First-principles data

Compound, Space group, Theory, Remark, E_f [eV per atom], measured
monoclinic Mg2Zn3S4Se, No. 8, r2SCAN meta-GGA, -, -1.22, -
tetragonal Ta3Nb4CN6, No. 107, DFT-LDA, -, -1.30, -
hexagonal Ag3Al, No. 187, BLYP, doubtful: it includes the strain energy of another functional's geometry, 0.01, -
tetragonal SiTe2, No. 92, AM05, -, 0.03, -
PbSn2HgTe4, P2/m, SCAN, doubtful: it includes the strain energy of another functional's geometry, -0.20, -
Cd5OS4, I-4m2, r2SCAN+D3(BJ), -, -0.89, -
trigonal Ba3SrNb2O9, No. 164, DFT-LDA, doubtful: it includes the strain energy of another functional's geometry, -3.26, -
orthorhombic Cs4La4Bi4SeS, No. 65, PET-OMat-S (machine-learned potential), -, -1.02, -
KNaMoO2F4, P4/nmm, r2SCAN meta-GGA, -, -2.60, -
alpha-V2O5, -, DFT (PBEsol), doubtful: it includes the strain energy of another functional's geometry, -2.30, "formation enthalpy = -370.6 kcal/mol, or -2.296 eV/atom (298.15 K)"
orthorhombic HfPdSi2, No. 26, PET-OMAD-S (machine-learned potential), -, -0.55, -
KCNSe, P21/c, r2SCAN+D3(BJ)-ATM, -, -0.45, -
monoclinic Sc2Pt4Zn3, No. 12, DFT (PBEsol), -, -0.85, -
rhombohedral Al2Te3, No. 148, r2SCAN meta-GGA, -, -0.41, "Al2Te3 (phase not stated): formation enthalpy = -78 kcal/mol (298 K, combustion microbomb calorimetry)"
Ba5SrS3I6, Cm, r2SCAN+D3(BJ), -, -2.32, -
tetragonal BaAl2S4, No. 97, DFT-LDA, doubtful: it includes the strain energy of another functional's geometry, -1.58, -
Co3RhNi4Cu6, Pm, PET-OMat-S (machine-learned potential), -, 0.04, -
orthorhombic SrGeOSe2, No. 19, r2SCAN meta-GGA, -, -1.64, -
triclinic Sn3SbBi3, No. 2, r2SCAN meta-GGA, -, 0.10, -
rhombohedral Ga13C2, No. 166, r2SCAN+SOC, -, 0.15, -
orthorhombic Na2PtTe2, No. 36, BEEF-vdW, doubtful: it includes the strain energy of another functional's geometry, -0.69, -
monoclinic V2GeO6, No. 12, r2SCAN meta-GGA, -, -2.29, -
orthorhombic La4CoSb2, No. 65, vdW-DF-cx, -, -0.69, -
monoclinic BaScAgSe3, No. 11, DFT (PBEsol), -, -1.47, -